{"formula": "wurtzite zinc telluride", "sg": "P6₃mc, no. 186", "case": "+1.5% equibiaxial strain in (101̄0), other strain components zero", "xc": "optB88-vdW", "total energy per atom referenced to zero strain [meV per atom]": 4.019, "avg. in-plane stress (+ = tension) [GPa]": 1.432}
{"formula": "PbBaC₄N₄S₄", "sg": "C2, no. 5", "xc": "DFT (r2SCAN)", "cell volume per atom [Å3/atom]": 20}
{"formula": "h-boron nitride", "sg": "P6₃/mmc, no. 194", "case": "(0001) in-plane biaxial strain of -1.2%", "xc": "HSE06+BSE", "Eb^exc of the direct-exciton ground state [eV]": 0.816, "lowest dipole-allowed exciton energy [eV]": 5.302, "BSE refractive index at 589 nm": 2.167, "observed": "unstrained BN (3-coordinated, P63/mmc): refractive index 1.952 (at 589 nm, mean over crystal directions); unstrained BN (hexagonal, P63/mmc): exciton binding energy 130 meV"}
{"formula": "Al₄NP₃", "sg": "Amm2, no. 38", "case": "(001) in-plane biaxial strain of +1.5%", "xc": "DFT (PBEsol)", "remark": "doubtful: the gap is so narrow that the bands may be crossed or inverted", "calculated minimum direct energy gap [eV]": 0.057}
{"formula": "copper aluminum ditelluride", "sg": "I4̄2d, no. 122", "case": "(001) in-plane biaxial strain of -2.4%", "xc": "PET-OMat-S (machine-learned potential)", "lowest zone-center optical phonon frequency (negative if imaginary) [cm⁻¹]": 49.77}
{"formula": "BeCd3Te4", "sg": "Amm2", "xc": "DFT (PBEsol)", "cell volume per atom [Å3/atom]": 31}
{"formula": "ReV", "sg": "Pm3̄m, no. 221", "xc": "DFT (PBEsol)", "calculated electronic band gap [eV]": 0.0}
{"formula": "L12 Cu₃Pt", "xc": "PET-OMAD-S (machine-learned potential)", "remark": "without LO-TO splitting", "highest phonon wavenumber at q = 0 (without LO–TO splitting) [cm⁻¹]": 234}
{"formula": "CoMn₃", "sg": "Pm3̄m, no. 221", "xc": "mBEEF", "remark": "doubtful", "formation enthalpy [eV atom⁻¹]": 0.4}
{"formula": "ScBiS2", "sg": "C2/c", "xc": "DFT (LDA)", "remark": "without LO-TO splitting", "highest phonon wavenumber at q = 0 (without LO–TO splitting) [cm⁻¹]": 374}
{"formula": "fergusonite LuNbO4", "sg": "C2/c", "case": "+2.4% uniaxial strain along [100]", "xc": "DFT (r2SCAN)", "maximum distance from Lu to its first-shell neighbors [Å]": 2.354, "⟨ε⊥⟩ [%]": -0.982}
{"formula": "Y₃MgN", "sg": "Pm3̄m, no. 221", "case": "+3% equibiaxial strain in (001), other strain components zero", "xc": "hybrid DFT (HSE06)", "calculated electronic band gap [eV]": 0.0}
{"formula": "wolframite InTaO4", "sg": "P2/c", "xc": "HISS", "calculated minimum direct energy gap [eV]": 6.391}
{"formula": "Sr2AgAs", "sg": "Fm-3m", "xc": "DFT (PBEsol)", "formation enthalpy [eV atom⁻¹]": -0.7}
{"formula": "Mo₂WS₄Te₂", "sg": "Cm, no. 8", "case": "+1% uniaxial deformation along [010]", "xc": "optB86b-vdW", "calculated electronic band gap [eV]": 0.7}
{"formula": "GaAlPSb", "sg": "Pmc21", "xc": "DFT (PBEsol)", "lowest zone-center optical phonon frequency (negative if imaginary) [cm⁻¹]": 49.67}